Computed values

Task: estimate the DFT-HSE06 result for triclinic MgK$_2$Si$_4$O$_{10}$ (space group P$\bar{1}$, #2).
Answer: calculated smallest direct band-gap energy E$_g$,dir 6.21 eV and calculated electronic band gap E$_g$ with SOC included 6.16 eV